Calculated properties

Ni2Sn3 (P6_3/mmc) by DFT (r2SCAN) → density of states within about 0.4 eV of the Fermi level 0.322 states/eV per atom
AuSb (Fm-3m), (110) surface, 10.0 Å film by HSE12s → work function 4.83 eV